First-principles data

Within r2SCAN+rVV10, a (101̄2) slab of Mg₃Si₂Se₆ in P3̄1c is found to have a surface energy of 0.60 J/m2.

Within DFT (r2SCAN), a (100) slab of intermetallic Ta₆FeIr in Pm3̄ is found to have a surface energy of 2.97 J/m2.

A (123̄1) slab of holmium nickel arsenide (Ho₂Ni₁₂As₇) in P6̄ (spin polarization neglected) was studied in DFT (r2SCAN), where its surface energy equals 1.26 J/m2.

The (010) surface of Cu2SiTe3 in Cc was studied in r2SCAN+rVV10, where its surface energy equals 0.53 J/m2.

The (10-10) surface of AlSiCN in P3m1 was studied in DFT (r2SCAN) (remark: may be polar), where its surface energy equals 2.79 J/m2.

Within DFT (r2SCAN), a (211) slab of gadolinium lutetium oxide (GdLu₃O₆) in Ia3̄ (remark: may be polar) is found to have a surface energy of 1.92 J/m2.

Within DFT (r2SCAN), a (110) slab of intermetallic TiRu₃ in Pm3̄m is found to have a surface energy of 2.48 J/m2.

The (211) surface of BaZnH4 in Pnma was studied in DFT (r2SCAN), where its surface energy equals 0.44 J/m2.